DFT results

| Formula | Symmetry | Case | Functional | Remark | Result |
|---|---|---|---|---|---|
| SnGeSe2 | Pmc21 | -1% uniaxial strain along [100] | HSE06@PBE | - | calculated E_g 0.97 eV |
| rhombohedral Ga7Cs | R-3m, rhombohedral | -4.5% [1-100] uniaxial strain | PBEsol | doubtful | shortest bond length from Ga to its first coordination sphere 2.522 angstrom |